First-principles data

1. gaseous TiHF2⁻, anion of: difluorohydridotitanium: ωB97M-V//ωB97X-D3(BJ) GS spin multiplicity 3
2. gaseous RhF5I: ωB97M-V//ωB97X-D3(BJ) (remark: spin-contaminated; a ground state's spin is unsure) GS spin multiplicity 2